We ran PBEsol ΔSCF on r2SCAN+rVV10 geometries on an F atom (bonded to Hf) of intact adsorbed HfF4 on uncovered (110) face of tungsten (surface coverage 0.88 nm⁻²) (remark: not checked against measurements) and found that its chemical shift of the fluorine 1s binding energy relative to fluorine bonded to hafnium in HfF$_{4}$ vapour, corrected by adding the work function of the adsorbate-free surface is -3.11 eV.
When an F atom (in F2N; bonded to N; one of 2 alike) of reacted NF3 (split into CH3F2N (with CH3 from the slab, with no bond to the surface) and F (on Si)) on amorphous SiO$_{2}$ with 4.1 Si-CH$_{3}$ groups/nm² (surface coverage 0.69 nm⁻²) is calculated with r2SCAN ΔSCF on r2SCAN+rVV10 geometries (remark: not checked against measurements; one small patch, and a learned potential made the glass; other products may be lower), the F 1s binding energy minus that of F bonded to N in gaseous NF$_{3}$ is -2.33 eV, the ΔBE_initial(F 1s) vs. F bonded to N in NF$_{3}$(g) is -1.26 eV and the final-state contribution to the F 1s core-level shift relative to F bonded to N in gas-phase NF$_{3}$ is -1.07 eV.
When an F atom (bonded to Mo, and to Cu of the surface; one of 3 alike) of intact adsorbed MoF6 on uncovered (111) face of copper (surface coverage 1.14 nm⁻²) is calculated with PBEsol ΔSCF on r2SCAN+rVV10 geometries (remark: not checked against measurements), the chemical shift of the fluorine 1s binding energy relative to fluorine bonded to molybdenum in MoF$_{6}$ vapour, corrected by adding the work function of the adsorbate-free surface is -4.28 eV.
When an F atom (in F5Mo; bonded to Mo, and to Si of the surface; one of 2 alike) of reacted MoF6 (split into F4Mo (on Ni and Si) and 2 × F (on Si)) on bare NiSi(010), in the setting Pnma, whose b is the shortest axis (coverage 0.89 per nm²) is calculated with RPBE ΔSCF on r2SCAN+rVV10 geometries (remark: not checked against measurements; the thin slab distorts; the surface is metastable, as it has a lower form; other products may be lower), the chemical shift of the fluorine 1s binding energy relative to fluorine bonded to molybdenum in MoF$_{6}$ vapour, corrected by adding the work function of the adsorbate-free surface is -3.33 eV.